Simulation summary

Task: estimate the GGA-PBEsol result for intermetallic ScRhGaAl₄ [#123].
Answer: elastic stiffness c33 199.2 GPa, elastic stiffness c44 69.44 GPa, ν (Hill average) 0.240, longitudinal sound speed in the polycrystalline material 6.496 km/s, transverse sound velocity vt of the polycrystalline aggregate 3.801 km/s and Debye temperature from elastic wave velocities 492.1 K

Task: estimate the HSEsol result for the hafnium tantalum titanium nitride HfTa₂TiN₂ [#6].
Answer: V/N 13.1 Å3/atom

Q: What does LDA give for BClN₂Sr₂ [#166] (remark: doubtful: it includes the strain energy of another functional's geometry)?
A: The formation energy per atom is -1.68 eV/atom.

Task: estimate the MACE-MPA-0 (machine-learned potential) result for Ta4NbCN4 [P3m1].
Answer: elastic stiffness c44 89.66 GPa, ν (Hill average) 0.328, longitudinal sound speed in the polycrystalline material 6.370 km/s, transverse sound velocity vt of the polycrystalline aggregate 3.224 km/s and Debye temperature from elastic wave velocities 483.8 K

Q: What does LDA give for AlGa2PBi2 [I-4m2]?
A: The lowest zone-centre optic mode frequency (negative when imaginary) is 37.96 cm^-1.

Task: estimate the rev-vdW-DF2 result for L12 AgPt₃ (remark: without LO-TO splitting).
Answer: highest-frequency Γ mode without LO–TO splitting 203 cm^-1

Q: What does GGA-PBEsol give for intermetallic BeOsSn [#107]?
A: The K0 is 175 GPa.

Task: estimate the GGA-PBEsol result for AsIn₆PSb₄ [#5].
Answer: V/N 31.8 Å3/atom